r²SCAN run on single interstitial Mg atom in a-Si2N2O, charge state 0, averaged over the lowest-energy site in each cell (remark: this method missed its lab check; a learned potential made the glass; the guest binds to a flaw of the glass in some cells) finished: nearest-neighbor distance of Mg = 1.90 Å
r²SCAN run on extra Mg atom in ordinary-density amorphous SiO2 built by bond switching, charge state +1, averaged over the lowest-energy site in each cell (remark: this method missed its lab check; the glass is a bond-switching model) finished: nearest-neighbor distance of Mg = 2.06 Å
r²SCAN run on cubic GaAs [F-43m], substitutional Mg on the Ga site at the Ga core of a Lomer dislocation, Burgers vector 1/2⟨110⟩, line along ⟨110⟩, glide plane (001), core structure: 5/7 ring, one defect per 16.0 Å of line (remark: the crystal between the cell's cores is strongly sheared) finished: shortest interatomic distance to Mg at the core in charge state -1 = 2.63 Å, Löwdin charge on Mg at the dislocation core in charge state -1 = 1.40 e, separation between the most favourable binding site and the centre of the dislocation core in charge state -1 = 4.2 Å, excess Voronoi cell volume in the defect-free core at its preferred segregation site (charge state -1) = 11.0 %
r²SCAN run on one Mg interstitial in carbon-doped oxide (SiCOH) with a methyl-to-Si ratio of 1/3, charge state 0, averaged over the lowest-energy site in each cell (remark: this method missed its lab check; the glass is a bond-switching model) finished: nearest-neighbor distance of Mg = 1.86 Å